Simulation summary

According to ωB97M-V without VV10//ωB97X-D3(BJ), gaseous Rh(OH)2 (name: dihydroxorhodium) has a magnitude of the dipole moment of 1.90 D.

At the DFT-r2SCAN level, a Ga atom (bonded to 4 O; to 5 O without the defect; 2.46 Å from the defect) at an O vacancy holding two H (charge +2; as one H on metal and a hydroxyl; the missing O was bonded to 1 In and 2 Ga; nearest metals Ga at 2.0 Å, In at 2.0 Å, Ga at 2.5 Å, Zn at 3.5 Å and Ga at 3.5 Å) in amorphous In-Ga-Zn-O (In:Ga:Zn = 2:3:1) (remark: not checked against measurements; a learned potential made the glass; without the cell's charged background, about 0.2 eV higher per unit of positive charge; with the core hole its sign may differ) shows an initial-state Ga 1s core-level binding energy shift relative to the Ga average in the defect-free film of -0.13 eV and an initial-state Ga 1s core-level binding energy shift relative to the same atom in the defect-free structure of 0.32 eV.

According to r2SCAN+rVV10, Hf0.5Zr0.5O2 (polar orthorhombic, Pca2_1) co-doped with Y on 6.25% and Ge on 3.12% of cation sites, with charge-compensating vacancies on 1.56% of the O sublattice (stress-free, one quasi-random Zr15Hf14Y2GeO63 cell, uniform polarization reversal with the polar and spacer layers swapping roles) (remark: not checked against measurements) has an energy barrier to polarisation reversal, ΔE_b of 39.5 meV per formula unit, a ΔE between final and initial polarization states, E_final − E_initial, with dopants kept on their original sites of 22.6 meV per formula unit and a spontaneous polarization P_s (half the switched charge along c) of 45.8 μC cm⁻².

At the optB88-vdW//rev-vdW-DF2 level, cyclo[C(CH)CHCHCHCH]* + O* → cyclo[C(C)CHCHCHCH]* + OH* on Ir(111) (remark: not checked against measurements) shows a reaction energy relative to isolated adsorbed species, without coadsorbate interactions of 0.33 eV.

At the a collision-limit estimate on ωB97M(2)//PBE0-D3(BJ) level, the gas-phase reaction InCl2(OCH2CF3) → InCl2 + OCH2CF3 (remark: not checked against measurements) shows a log₁₀ of the upper-bound high-pressure-limit rate coefficient in s⁻¹ at 200 °C of -14.8, a log₁₀ of the upper-bound high-pressure-limit rate coefficient in s⁻¹ at 300 °C of -8.7 and a log₁₀ of the upper-bound high-pressure-limit rate coefficient in s⁻¹ at 400 °C of -4.4.

At the r2SCAN+rVV10 level, the reaction Si2H6(g) + H* → SiH3* + SiH4(g) (exchange with a surface group; the molecule's Si atom gives one of its own H atoms to the leaving group, and takes the surface's) at a surface Si atom on H-covered Si0.5Ge0.5(001)-2×1, strained to the lattice of Si (−2.0%) (2.36 nm² cell) (remark: not checked against measurements; one random arrangement of the alloy) shows a precursor-state adsorption energy before reaction (negative = bound) of -0.35 eV, an E_rxn (separated products vs. separated reactants) of -0.30 eV, a ΔE_rxn from the separated reactants to the adsorbed products, prior to desorption of -0.45 eV and a product desorption energy of 0.15 eV.

At the r2SCAN+rVV10 level, HfCl4 adsorbed on a full inhibitor layer of isopropanol (bound by iPrOH → C3H7O* + ½ H2; 4.0 per nm²), less one molecule per cell, on clean W(110) (1.48 nm² cell) shows a d(Hf_mol···H_inh), shortest of 3.06 Å, a z(Hf, precursor) − z(top heavy atom, undisturbed layer) of 3.0 Å and a Bader charge of the adsorbate of -0.02 e.

According to PBEsol with a finer k-mesh on r2SCAN+rVV10 geometries, a short-circuited TiN(111)/Al0.67Sc0.33N(0001)/TiN(111) capacitor with a wurtzite film and Ti-terminated electrodes (10 cation planes thick, ordered alloy with zigzag chains of the rarer cation, rock-salt TiN strained to fit the film, abrupt single-domain model) (remark: the same calculation in HSE06 missed its lab check; the electrode is strained by up to 5.6%) has a conduction-band offset from the electrode Fermi level (P away from the interface) of 0.51 eV, an n-type SBH (polarization into the interface) of 1.51 eV, a φ_Bp at the interface where P points from the electrode into the film of 2.38 eV and a Schottky barrier for holes Φ_Bp (P toward the contact) of 1.39 eV.

At the DD-r2SCAN level, a vacancy–vacancy defect pair (v_Si–v_Si) in 4H-silicon carbide (on the hexagonal site of Si and the quasi-cubic site of Si, net spin 6 μB at charge -2 and 5 μB at charge -3, in a metastable form at charge -2 and -3) (remark: the same atoms are lower as another defect; the pair isn't bound at some charges; such values missed their lab check) shows an E_rel (q = -2, from the q = -3 geometry) of 0.34 eV, a Huang–Rhys factor in charge state -2, starting from the geometry of charge state -3 of 5.0, an effective harmonic phonon energy of the q = -2 potential energy curve in the -2/-3 configuration coordinate diagram of 60 meV, an E_rel (q = -3, from the q = -2 geometry) of 0.35 eV, a Huang–Rhys factor in charge state -3, starting from the geometry of charge state -2 of 4.7 and an effective harmonic phonon energy of the q = -3 potential energy curve in the -2/-3 configuration coordinate diagram of 65 meV.

At the ωB97M-V//r2SCAN+rVV10 level, Zr(NMe2)4 adsorbed on Ge(100)-(2×1), with one H on each dimer atom (coverage 0.78 per nm², intact) (remark: not checked against measurements) shows an adsorption energy E_ads (negative = exothermic) of -0.82 eV.

According to rev-vdW-DF2, cyclo[CCHCHCHCH]* + O* → cyclo[CCCHCHCH]* + OH* on Rh(211) (remark: not checked against measurements) has a reaction energy relative to isolated adsorbed species, without coadsorbate interactions of 0.12 eV.

At the LAK + Boltzmann transport with a constant mean free path level, the Y-Au-Sn compound Y2Au2Sn (P4_2/mnm) (r2SCAN structure) (remark: not checked against measurements) shows a [ρ(B) − ρ(0)]/ρ(0) (orbital, B ⊥ J, mean of three axes, Bλ = 100 T nm) of 4.0 %, a [ρ(B) − ρ(0)]/ρ(0) (orbital, B ⊥ J, mean of three axes, Bλ = 1000 T nm) of 72 %, an orbital contribution to the longitudinal magnetoresistance at Bλ = 100 T nm, averaged over x, y and z of 1.4 % and an orbital contribution to the longitudinal magnetoresistance at Bλ = 1000 T nm, averaged over x, y and z of 15 %.

At the DFT-r2SCAN level, O interstitial in amorphous Ga2O3 (at a site where it rests at charge 0 as a peroxide ion, with O bonded to Ga at 1.93 Å, Ga at 1.96 Å, and O bonded to Ga at 2.03 Å, Ga at 2.12 Å) (remark: a learned potential made the glass; not checked against measurements, and a related check on crystals missed; one site in one model) shows an E(0/2-) - E_VBM of 0.72 eV.

At the r2SCAN+rVV10 level, pseudomorphic Ti on bare cubic TaN(100) (2 monolayers) (remark: a soft, vacancy-free slab, unlike the real crystal; the slab's layers can slide, which moves energies by 0.2 eV) shows a WF of 3.34 eV, a shortest distance between the first layer and substrate N atoms of 2.15 Å, a Bader partial charge per atom in the first layer of 0.70 e, an absolute Hirshfeld spin moment per atom of the top layer of 0.01 Bohr magnetons and a top-layer d-band centroid relative to the Fermi energy of 1.21 eV.

At the ωB97M-V/SMD//B3LYP-D4 level, the third transition state in the aqueous oxidation of the Ga-P bond of Ga(OH)2(H2O)-PH2 (a cluster model of GaP) by HO2⁻ (3 further explicit waters, etchant at 1 mol/L, multistep oxidation; at this point: Ga-O forms, Ga-P breaks and 2 H transfers) shows a WBI of the Ga–P bond to the leaving group of 0.54, a q_IAO(central Ga) of 1.12 e, a q_IAO(leaving P) of 0.80 e and a WBI of the forming Ga–O bond of 0.43.

According to r2SCAN+rVV10, wurtzite GaN co-doped with Sr (12.5% of cation sites) and Ti (12.5% of cation sites) (stress-free, one quasi-random Ga36Sr6Ti6N48 cell) has an average Born dynamical charge of Ga transverse to the c axis of 2.74 e, an average Born effective charge of Ga, ∥ c of 2.84 e, an average Born dynamical charge of Ti transverse to the c axis of 3.47 e, an average Born effective charge of Ti, ∥ c of 3.76 e, an average Born dynamical charge of Sr transverse to the c axis of 2.32 e and an average Born effective charge of Sr, ∥ c of 2.39 e.

At the DFT-r2SCAN level, NiSi (Pnma) (MnP-type structure, axes b < a < c, in compression along [010], other stresses relaxed) shows a [100] lateral strain at a longitudinal compressive strain of 0.8% of 0.3 %, a [100] lateral strain at a longitudinal compressive strain of 2% of 0.9 %, a [100] lateral strain at a longitudinal compressive strain of 3% of 1.4 %, a [100] lateral strain at a longitudinal compressive strain of 4% of 1.9 %, a [100] lateral strain at a longitudinal compressive strain of 4.5% of 2.2 % and a [100] lateral strain at a longitudinal compressive strain of 5% of 2.6 %.

At the harmonic transition-state theory on rev-vdW-DF2 level, the reaction CH3CH2CH2* → CH3CH2CH* + H* on Al/Sc-terminated Al3Sc(111) (remark: this method missed its lab check on barriers) shows a log10 of the forward rate coefficient in s⁻¹ at 200 °C of 4.6, a log10 of the forward rate coefficient in s⁻¹ at 300 °C of 6.0, a log10 of the forward rate coefficient in s⁻¹ at 400 °C of 7.1 and a log10 of the reverse reaction rate per site in s⁻¹ at unit coverages and 300 °C of 2.2.

At the DFT-r2SCAN level, an O atom (bonded to 2 In, 1 Ga and 1 Zn; 3.67 Å from the defect) at an O vacancy holding one H (charge -1; as H on metal; the missing O was bonded to 2 In and 1 Zn; nearest metals In at 1.8 Å, In at 1.8 Å, Zn at 2.0 Å, Ga at 3.0 Å and Ga at 3.4 Å) in amorphous phase of InGaZnO4 (3 K/ps quench) (remark: such values missed their lab check; a learned potential made the glass; metals trap two of the electrons, and in HSE06 such forms are almost never as stable as charge +1) shows a ¹⁷O C_Q of 2.96 MHz and an electric-field-gradient (EFG) asymmetry η of 0.33.

At the RPBE level, Ru-for-Si substitution at the (011) twin boundary of C54-TiSi2 (0.88 solute atoms per nm², with a the shortest axis and c the longest) (remark: not checked against measurements) shows a segregation energy at the most favourable site relative to the corresponding bulk TiSi2 site, negative if bound of -0.57 eV.

At the DD-r2SCAN level, a Ge substitutional on N in β-silicon nitride (on the N site with 3 Si neighbours at a mean 1.74 Å, net spin 0 μB at charge +3 and 1 μB at charge +2, in a metastable form at charge +2) (remark: it has rearranged away from the named sites; one charge is never the lowest (negative U); such barriers missed their lab check, and real ones can be far lower) shows a ΔE_b for hole capture, q = +2 (classical, from potential energy curves along the configuration coordinate) of 0.04 eV and a Marcus activation energy for hole capture by the defect in charge state +2 of 0.01 eV.

According to DFT-r2SCAN, one impact of a neutral 6.8 eV Xe atom on clean Pt(111) (incident at 45° from the normal, on a line that passes 0.94 Å from Pt at the top and 1.90 Å from Pt at the top, slab at 0 K, at the moment of the greatest force on the projectile) (remark: not checked against measurements; one trajectory, not a mean) has an E_pot − E_pot(slab at rest, projectile at ∞) of 1.71 eV.

At the HSE06 ΔSCF on r2SCAN geometries level, an In atom (with a share of the trapped electrons; neighbours O at 2.08, 2.14 and 2.16 Å; nearest metal In at 2.73 Å; 2.53 Å from the defect) at interstitial H (charge -1; as a hydroxyl; nearest metals Ga at 2.3 Å, In at 2.5 Å, In at 2.8 Å, In at 3.1 Å and In at 3.4 Å) in amorphous In-Ga oxide (In:Ga = 1:1) (remark: not checked against measurements; a learned potential made the glass; metals trap two of the electrons, and in HSE06 such forms are almost never as stable as charge +1; includes a lasting rearrangement of the glass; without the cell's charged background, about 0.2 eV higher per unit of positive charge) shows a core-electron binding energy shift ΔCEBE of In 3d from the In mean in the defect-free film of -0.85 eV.

At the rev-vdW-DF2 level, clean RuAl(110) with adsorbed N2O (coverage 1.00 per nm², reacted: split into N2 (on Ru) and O (on Al and Ru), 1 N-O bond opened) (remark: the same calculation in r2SCAN+rVV10 missed its lab check; other products may be lower) shows a reactive adsorption energy from the gas (negative if exothermic) of -4.47 eV.

At the DFT-r2SCAN level, substitutional N on the O site in amorphous In-Ga-O (In:Ga = 2:1) (at an O site originally bonded to Ga at 1.83 Å, In at 2.11 Å, In at 2.19 Å) (remark: a learned potential made the glass; not checked against measurements, and a related check on crystals missed; a single hole may be bound too weakly; one site in one model) shows an E_CBM - E(+/0) of 0.84 eV, an E_CBM - E(0/-) of 0.11 eV, an E(+/0) - E_VBM of 0.70 eV and an E(0/-) - E_VBM of 1.43 eV.

At the transition-state theory on optB88-vdW//r2SCAN+rVV10 level, the reaction SiMe3(NMe2) → SiMe3* + NMe2* (opening one of the surface's Si-Si bonds; SiMe3(NMe2) = (dimethylamino)trimethylsilane) on Si(100)-(2×1) with H-Si-Si-H surface dimers (one H per dimer atom) (1.18 nm² cell, gas at 10 Pa) (remark: r2SCAN+rVV10 missed its lab check on sticking probabilities; with estimated vibrations) shows a log10 of the rate constant from the adsorbed state in s⁻¹ at 250 °C of -9.1.

At the ωB97M-V//ωB97X-D3(BJ) level, the gas-phase ligand exchange SiCl4 + SiH2Cl2 → SiHCl3 + SiHCl3 (remark: not checked against measurements) shows an activation enthalpy at 298 K relative to the separated reactants on the singlet surface of 183.8 kJ/mol.

According to rev-vdW-DF2, a single As_Sc defect 4.8 Å beneath the Sc-terminated ScSi(010) surface (axes c < a < b) (remark: this method missed its lab check on pure metals) has a substitution energy of As for Sc (As referenced to gas-phase AsH3 minus 3/2 H2, Sc to solid Sc) of 2.10 eV.

According to optB86b-vdW on r2SCAN geometries, a Zr substitutional on Al in titanium trialuminide (TiAl3) (I4/mmm) (the lowest of the inequivalent sites, rich limits set by the pure elements or spontaneous vacancies, ignoring other compounds) (remark: not checked against measurements) has a Zr impurity formation energy in the Ti-rich limit, referenced to bulk Zr of -0.09 eV and a Zr impurity formation energy in the Al-rich limit, referenced to bulk Zr of 0.45 eV.

According to LC-ωPBE-D3(BJ)/SMD//B3LYP-D4, the reaction of HCl with TiF3–OTi(OH)3 (model compound for TiO2) that cleaves the Ti–O linkage in aqueous solution (3 further explicit waters, etchant at 1 mol/L, its parts already together, a path on which the metal first binds the new group) (remark: this method missed its lab check; includes the metal's uptake of water; the metal may hold too few waters; forms with a further bridge, which can be much lower, were left out) has a G(product complex) − G(separated reactants) at 25 °C of -9.6 kJ/mol.

According to r2SCAN+rVV10, the removal of one surface atom as Ni(g) on initially bare Ni(111), after adsorbing 28.9 H per nm² (0.62 nm² cell) (remark: not checked against measurements; an upper bound) has a removal energy at the easiest site found, with any ligands taken from the surface of 5.63 eV.

At the r2SCAN ΔSCF level, a C–O defect pair (C_Al–O_i) in alpha-alumina (charge -1, atom: C with 3 O at 1.17 to 1.41 Å, part of the defect) (remark: such values missed their lab check) shows a C 1s initial-state CLS vs. C_Al (q = +1) of -2.99 eV.